* hexagonal TaW₂N₃ (P6̄m2): PET-OMAD-S (machine-learned potential) formation energy per atom -0.65 eV atom⁻¹
* Hf4Sn2SiGeO16 (P-4m2): PBEsol (remark: doubtful: it includes the strain energy of another functional's geometry) formation energy per atom -2.64 eV atom⁻¹
* α-germanium selenide (Pnma), atomically thin sheet, 1L: rev-vdW-DF2 formation energy per atom -0.13 eV atom⁻¹
* TiNiSi2 (P4/mmm): MACE-MPA-0 (machine-learned potential) formation energy per atom -0.54 eV atom⁻¹